formula  symmetry  case  theory  result
SnP  I4mm  (110) surface  r²SCAN+rVV10  work function φ 4.31 eV
F4 Ge3 S4  P$\bar{4}$  start: r²SCAN  GW (G₀W₀@r²SCAN)  theoretical VBM–CBM gap 4.93 eV
N6 Sc1 W4  P$\bar{3}$1m  -  r2SCAN  density ρ 12.25 g/cc; E$_{hull}$ (compound itself excluded from the hull) 99 meV per atom; E$_{coh}$ per atom 6.69 eV per atom; DOS at E$_F$ 0.01 per eV per atom
CsFe(CN)3  Fm-3m  -  r²SCAN+rVV10  net magnetization 0.00 μB/atom
4H polytype of SiC containing 10^17.7 Al dopant atoms/cm³ after growth at 2200 °C with anion share 1  -  -  VASP (PBEsol)  log10 of the hole concentration in cm⁻³ 17.23; thermal ionisation energy of the acceptor 0.160 eV; log10 of the solid solubility limit in atoms/cm³ 20.70; μ − μ$_{sat}$ -1.98 eV
Al1 Ga1 S3  R$\bar{3}$m  -  HSE06+D3  theoretical smallest direct band-gap energy E$_g$,dir 2.96 eV; E$_{hull}$ (compound itself excluded from the hull) 28 meV per atom
four-coordinate vacancy next to La in HfO$_2$ (Δμ(O) = −3 eV)  -  -  HSE06  trap depth E$_t$ for the first electron 2.16 eV; correlation energy U of the defect center 0.603 eV
Ac2(AsO3)(AsO4)  Pm  -  r2SCAN  net magnetization 0.00 μB/atom